Computed values

HfTeO5 in C2/c (wavelength: 248, thickness: 2000, diameter: 80, bias: 5, gap: HSE06, bands: semilocal, shift: -0.54) was studied in a photodiode's simulation (drift-diffusion from r2SCAN and HSE06, with an input set by hand) (remark: with an input set by hand), where its photodetector bandwidth equals 3.61 GHz, its quantum efficiency at a wavelength of 248 nm equals 100 %, its bandwidth-efficiency product equals 3.61 GHz and its saturation current density J_sat equals 414.6 A/cm².

Within r²SCAN, Ga1 Mg2 N4 Sb1 in No. 31 is found to have a κL along a at 300 K (BTE, r2SCAN) of 76.82 W/(m·K), a b-axis lattice thermal conductivity at 300 K from the Boltzmann transport equation with r2SCAN of 48.17 W/(m·K), a lattice thermal conductivity along [001] at 300 K obtained by solving the BTE with r2SCAN force constants of 63.21 W/(m·K), a phonon mean free path at 50% cumulative lattice thermal conductivity at 300 K (BTE, r2SCAN) of 337.1 nm, a r2SCAN-BTE orientationally averaged lattice thermal conductivity at 300 K in the isotopically pure limit of 65.87 W/(m·K) and a four-phonon contribution to the total scattering rate of heat-carrying phonons at 300 K (BTE, r2SCAN) of 2.6 %.

S3 Sn4 Te1 in No. 6 (temperature: 600, bands: hse06, carriers: electrons, doping: 19) was studied in AMSET without the carriers' screening of phonons (r2SCAN's bands fitted to HSE06's, with spin-orbit coupling), where its n-type Seebeck coefficient S (10¹⁹ cm⁻³, 600 K, AMSET) equals -374 μV/K, its maximum n-type power factor at 600 K (AMSET) equals 30.8 μW/(cm K²), its peak n-type thermoelectric power factor S²σ at 600 K along the most favorable axis, from AMSET equals 56.5 μW/(cm K²), its ratio of the maximum n-type power factor along the best axis to the worst-axis power factor at the same carrier concentration (AMSET, 600 K) equals 2.6 and its maximum n-type thermoelectric figure of merit at 600 K for an assumed κL equals 0.69.

the Al1 In1 O3(100) surface in No. 62 was studied in r²SCAN, where its E_surf equals 1.62 J/m².

Co1 P1 Sc2 in No. 38 was studied in r²SCAN, where its compression modulus equals 106 GPa.

Fe2TiO5 in Cmcm was studied in r2SCAN+U (remark: without scattering by spins), where its BTE-calculated LTC along the a axis at 300 K using r2SCAN+U equals 8.98 W/(m·K), its lattice contribution to the thermal conductivity along b at 300 K (Peierls–Boltzmann equation, r2SCAN with a Hubbard U correction) equals 8.13 W/(m·K), its lattice thermal conductivity along the c axis at 300 K (BTE, r2SCAN+U) equals 11.27 W/(m·K), its lattice thermal conductivity along the most conductive direction at 300 K (BTE, r2SCAN+U) equals 11.27 W/(m·K) and its average κL at 300 K without isotope scattering (r2SCAN+U, phonon BTE) equals 9.48 W/(m·K).

Within r2SCAN+rVV10, from the optical spectrum, Pd4 Sc5 Si6 in No. 71 is found to have an ωp,intra of 2.25 eV.

Cu2 Ge1 S2 Te2 Zn1 in No. 1 was studied in HSE, where its computed VBM–CBM gap equals 1.34 eV.

scandium aluminate perovskite in No. 62 was studied in r2SCAN+rVV10, where its E_f equals -3.65 eV atom⁻¹.

Ba3In2O5Te in Pmma (no spin) was studied in r²SCAN, where its mass per unit volume equals 6.48 g cm⁻³ and its cohesive energy (E_coh) equals 4.77 eV atom⁻¹.

Within HSE, potassium trithiostannate in No. 2 is found to have a computed minimum direct energy gap of 3.37 eV and a computed Eg (with SOC) of 3.37 eV.

Cd1 Te3 Zn2 in No. 9 was studied in a fit to the RPA's screening (on r2SCAN's bands), where its range-separation parameter μ equals 1.15 Å⁻¹.

Ag1 Cd1 Te3 Tl1 in No. 8 was studied in r2SCAN+rVV10, where its E_f equals -0.24 eV atom⁻¹.

Within r2SCAN, for the best-conducting or the mean polarisation, C2 Si1 Ti4 in No. 63 (remark: above a zero of ε1 at 1.43 eV that is too damped to count) is found to have a ħω_p of the lowest plasmon (most conductive polarisation or polarisation average) of 20.17 eV.

Ba3 Ce1 Se7 in No. 44 was studied in r2SCAN+rVV10, where its E_f equals -1.86 eV atom⁻¹.

Ga2TeS2 in I41md was studied in ensemble Monte Carlo (on r2SCAN's valleys corrected by HSE06), where its (v_peak − vd(2E_peak))/v_peak for electrons equals 7 %, its peak electron drift velocity equals 0.489 10⁷ cm/s, its E-field to attain 90% of max. electron velocity equals 99 kV/cm, its electron mobility parallel to the electric field (Monte Carlo) equals 74 cm² V⁻¹ s⁻¹, its mean electron energy ⟨E⟩ (F = 100 kV/cm) equals 0.069 eV and its average electron transit velocity for the first 50 nm traveled in a 100 kV/cm field equals 0.43 10⁷ cm/s.